First-principles data

When the Au_{Pt} defect (12-fold site) in Pt5HgP [P4/mmm] (1 in every 20 substituted) is calculated with MACE-MPA-0 (machine-learned potential), the energy of substitution is 0.16 eV.

We ran LDA+SOC on Na3BSe3 [C2/c] and found that its directionally averaged hole effective mass (harmonic mean) is 1.421 m0.

When L12 Ni3Pt [Pm-3m] is calculated with PBE, the electronic DOS in a window of about ±0.2 eV centered on the Fermi energy is 1.506 states/eV per atom, the degree of spin polarisation around E_F is -69.06 % and the largest local spin magnetic moment μ_spin is 0.737 μB.

We ran PW91 on the neutral Ru_{Ir} defect in TiRuIrAl [P4mm] (32-atom host supercell, chemical potentials taken from the elemental phases) (remark: doubtful: it includes the strain energy of another functional's geometry) and found that its defect formation enthalpy ΔH_f is 0.00 eV.

We ran PET-OMat-S (machine-learned potential) on the (100) surface of LaSbTe [P4/nmm] (8.7 Å film) and found that its surface energy is 0.63 J/m².

We ran PET-OMAD-S+D3(BJ) (machine-learned potential) on an atomically thin sheet of NaBiCl4 [C2/m] (1L) and found that its formation enthalpy is -1.28 eV atom⁻¹.

We ran PBE on the neutral V_{C} defect in Hf2ZrCN2 [Imm2] (30 atoms per supercell) and found that its average outward displacement of the defect's nearest neighbors is 0.082 Å and its largest displacement magnitude among host-lattice atoms is 0.097 Å.

We ran PBE on the neutral F_{i} defect in Li6ZnCl8 [Fm-3m] (30 atoms per supercell) and found that its largest displacement magnitude among host-lattice atoms is 1.169 Å.

We ran PBE on ordered In0.375Ga0.125Al0.5N [P1] and found that its V/N is 12.7 Å³ per atom.

When the neutral Ge_{Si} defect (next to 1 Ge and 3 Si) in ordered Si0.875Ge0.125 [P-43m] (32 atoms per supercell) is calculated with HSE06@PBE, the calculated width of the largest electronic gap close to E_F is 0.953 eV and the calculated gap between the highest occupied and lowest unoccupied levels is 0.953 eV.

When a sheet of Hf2S3Se [Cm] (2 layers) is calculated with rVV10, the energy of cleavage is 0.39 J/m².

We ran PBEsol on the (001) face of Ge [P43212] (H-terminated 7.2 Å slab) and found that its calculated E_g is 1.40 eV.

We ran PBEsol+D3(BJ) on ordered Al0.5In0.5B3N4 [Cm] and found that its conduction-band effective mass is 0.58 m0.

We ran SevenNet-l3i5 (machine-learned potential) on FePtNi2 [P-6m2] and found that its V/N is 12.6 Å³ per atom.

We ran PBEsol on ordered TiGe0.5Si1.5 [C2] and found that its electronic DOS in a window of about ±0.4 eV centered on the Fermi energy is 0.353 states/eV per atom.

We ran rSCAN on the (010) surface of Ga2AlNP2 [Cm] (7.3 Å film) and found that its CBM depth below vacuum is 3.80 eV.

We ran MACE-MPA-0 (machine-learned potential) on the (10-10) face of ordered Sc0.5In0.5N [R-3m] (4.7 Å thin film) and found that its surface energy is 1.75 J/m².

We ran r2SCAN on the (001) surface of tetragonal BaO2 [I4/mmm] (6.9 Å film) and found that its surface energy is 0.34 J/m².

We ran RPBE on ScAl2As3 [P-6m2] and found that its electronic DOS in a window of about ±0.4 eV centered on the Fermi energy is 0.266 states/eV per atom.

When CaMgF4 [P4/mmm] is calculated with PBEsol, the maximum phonon frequency at Γ (simulation cell) is 443.9 1/cm.

When a (010) thin film of PbCO3 (ca. 8 Å thick, outermost oxygen exchanged for selenium) is calculated with WC, the valence band maximum below the vacuum level is 5.11 eV.

When ordered PdSi0.5Ge0.5 [Pmc21] is calculated with r2SCAN, the electronic DOS in a window of about ±0.4 eV centered on the Fermi energy is 0.243 states/eV per atom.

We ran rVV10 on MoReS3Se [Pm] and found that its formation enthalpy is -0.58 eV atom⁻¹.

We ran PBEsol on YScTa2O8 [P2] and found that its a is 4.956 Å, its unit-cell edge length b is 5.646 Å and its unit-cell parameter c is 5.174 Å.

Experiment gives Ag (Fm-3m) a mean surface energy of 1.13 J/m² (solid-vapor). We ran SCC-DFTB (tight binding) on the (0001) face of 4H hexagonal Ag (4.7 Å thin film) and found that its surface energy is 1.02 J/m².

When Mg3Cd3Zn6Se11S [P31m] is calculated with PBEsol, the V/N is 24.4 Å³ per atom.

When the neutral V_{S} defect in La2O2S [C2/m] (in-plane strain: +1.2% biaxial, plane: (10-10), cell size: 30 atoms, μ_i = μ_i(pure element)) is calculated with PBE+D3(BJ) (remark: doubtful: it includes the strain energy of another functional's geometry), the defect formation enthalpy ΔH_f is 5.29 eV.

We ran PBEsol on the (100) face of anatase HfO2 (6.0 Å thin film) and found that its valence band maximum below the vacuum level is 6.39 eV.

When the (100) face of SrPtGe3 [I4mm] (9.0 Å thin film) is calculated with LDA (remark: doubtful: it includes the strain energy of another functional's geometry), the surface energy is 0.94 J/m².

When the S_{N} defect (site 4 of 6) in Al3B5N8 [Cm] (1 in every 16 substituted) is calculated with r2SCAN, the calculated gap between the highest occupied and lowest unoccupied levels is 0.818 eV.

We ran r2SCAN on a neutral Ti vacancy in TiNiCd [P-62m] (27-atom cell, from the pure elements) (remark: doubtful: it includes the strain energy of another functional's geometry) and found that its defect formation enthalpy ΔH_f is 1.55 eV.

We ran PBE on an atomically thin sheet of ordered Sn0.5Ge0.5S0.5Se0.5 (remark: doubtful) and found that its valence band maximum below the vacuum level is 4.77 eV.